Computed values

[DFT-r2SCAN] amorphous InGaZnO4 of low density (5.24 g/cm³), Zn atom (bonded to 4 O; 3.18 Å from the defect) at interstitial H (charge -1; as a hydroxyl; nearest metals Zn at 2.5 Å, In at 2.7 Å, Zn at 2.7 Å, Ga at 3.0 Å and Zn at 3.2 Å) (remark: not checked against measurements; a learned potential made the glass; metals trap two of the electrons, and in HSE06 such forms are almost never as stable as charge +1; includes a lasting rearrangement of the glass; without the cell's charged background, about 0.2 eV higher per unit of positive charge; with the core hole its sign may differ): initial-state Zn 1s core-level binding energy shift relative to the Zn average in the defect-free film = -0.01 eV, change in the atom's initial-state Zn 1s binding energy on introducing the defect = -0.06 eV